| formula | space group | case | method | DOS at EF [states/(eV atom)] |
|---|---|---|---|---|
| RuAl (ruthenium aluminide) | Pm-3m | randomly distributed Ta_Al substitutional defects, 24% of Al sites, equivalent to 11.8 per 100 total lattice sites | r²SCAN on PBEsol geometries | 0.50 |